{"compound": "amorphous InGaZnO4 (cooled at 3 K/ps)", "system": "In atom (bonded to 6 O at 2.08 to 2.27 Å), defect-free, quenched sample 7", "method": "r2SCAN meta-GGA", "remark": "such values missed their lab check, which had only other elements; a learned potential made the glass; the sign means little, as η is near 1", "quadrupole coupling C_Q of ¹¹⁵In [MHz]": -174, "field-gradient asymmetry η": 0.92}